First-principles data

Task: estimate the r2SCAN on HSE06 geometries result for interstitial iron (Fe<sub>i</sub>) in monoclinic HfO<sub>2</sub> (charge +2, spin 2, about Ci symmetry, nucleus: Hf with 7 O at 2.04 to 2.24 Å and 1 Fe at 2.54 Å, 2.54 Å from the atom with the most spin, mean of 2 alike) (remark: hardly checked against measurements for such a metal; the isotropic part lacks core polarization).
Answer: isotropic hyperfine coupling constant of ¹⁷⁷Hf -4.30 MHz and dipolar ¹⁷⁷Hf hyperfine coupling constant T (A∥ = a<sub>iso</sub> + 2T) -0.28 MHz